First-principles data

Formula  Space group  System  Method  Remark  Result
Au1 Sn2  Fm-3m  (111) surface plane, film thickness 7.7 Å  revPBE  doubtful  DOS within ~0.2 eV of E_F 0.433 states/eV per atom
Mo1 Re1 S2 Se2  Cm  sheet, 1-layer slab  LDA  -  DOS within ~0.2 eV of E_F 0.466 states/eV per atom
Ag1 Cu1 Ni1 Sn1  F-43m  -  PBEsol  -  DOS within ~0.2 eV of E_F 0.390 states/eV per atom; average band velocity magnitude at E_F 8.425 10⁵ m/s; Hill shear modulus 30.36 GPa; modulus of elasticity (Hill average) 84.97 GPa; stiffness matrix element C11 149.8 GPa; stiffness matrix element C12 135.8 GPa
Mo1 Si6 Ti2  C222  -  PBEsol  -  DOS within ~0.2 eV of E_F 0.291 states/eV per atom
Fe  -  (110) film, about 14 Å thick  LDA  -  DOS within ~0.2 eV of E_F 1.133 states/eV per atom; spin polarisation of the electronic states near the Fermi level 25.74 %; largest local spin magnetic moment μ_spin 2.312 μ_B
hcp Cd  P63/mmc  (10-11) surface, 9.5 Å film  LDA  doubtful: the cells may differ in a second way, such as a distortion that only some of them made, so their differences needn't come from the stated change  DOS within ~0.2 eV of E_F 0.275 states/eV per atom
hafnium ditelluride  P-3m1  -  r²SCAN  -  DOS within ~0.2 eV of E_F 0.222 states/eV per atom; average band velocity magnitude at E_F 4.712 10⁵ m/s
antifluorite diiridium phosphide  -  (111) surface plane, film thickness 16.1 Å  PBE  doubtful  DOS within ~0.2 eV of E_F 0.324 states/eV per atom
Cu3Al  Pmmn  (100) surface, 6.4 Å film  revPBE  -  DOS within ~0.2 eV of E_F 0.439 states/eV per atom
palladium  -  (110) surface plane, film thickness 4.2 Å  revPBE  -  DOS within ~0.2 eV of E_F 2.637 states/eV per atom
RuIr  R-3m  (11-20) surface, 5.4 Å film  r²SCAN  -  DOS within ~0.2 eV of E_F 1.123 states/eV per atom
manganese disilicide  I4/mcm  (101) surface plane, film thickness 7.2 Å  PW91  doubtful  DOS within ~0.2 eV of E_F 0.759 states/eV per atom
Al4 Ba1  I4/mmm  -  PBE  -  DOS within ~0.2 eV of E_F 0.274 states/eV per atom
S1 Ta1 Te1  R3m  sheet, 3L  revPBE  -  DOS within ~0.2 eV of E_F 0.980 states/eV per atom
cadmium tin arsenide  R-3m  (11-20) surface plane, film thickness 8.0 Å  PBEsol  -  DOS within ~0.2 eV of E_F 0.447 states/eV per atom
Al2 Ga2 Ge1 Pd1  R3m  -  PBEsol  -  DOS within ~0.2 eV of E_F 0.303 states/eV per atom
nickel monosilicide  -  (001) film, film thickness ~11 Å  r²SCAN  -  DOS within ~0.2 eV of E_F 0.355 states/eV per atom
orthorhombic platinum silicide  Pnma  -  rev-vdW-DF2  -  DOS within ~0.2 eV of E_F 0.225 states/eV per atom
Pt2Se3Te  P3m1  -  PBE+D3(BJ)  -  DOS within ~0.2 eV of E_F 0.298 states/eV per atom
C1 N1 Ti1 V1  R3m  (11-20) surface plane, film thickness 8.8 Å  LDA  -  DOS within ~0.2 eV of E_F 0.422 states/eV per atom
magnesium oxide  -  (001) film, thickness ≈ 10 Å, Ni substituted for the outermost Mg  PBEsol  -  DOS within ~0.2 eV of E_F 0.262 states/eV per atom; spin polarisation of the electronic states near the Fermi level -56.82 %; largest local spin magnetic moment μ_spin 1.356 μ_B
TiPtSi2  Pmc21  -  LDA  -  DOS within ~0.2 eV of E_F 0.464 states/eV per atom
As2 Ru2 Sr1  I4/mmm  -  PBE  -  DOS within ~0.2 eV of E_F 0.329 states/eV per atom
Nb1 Pd1 Y1  I4mm  -  PBE  -  DOS within ~0.2 eV of E_F 0.878 states/eV per atom; average band velocity magnitude at E_F 2.630 10⁵ m/s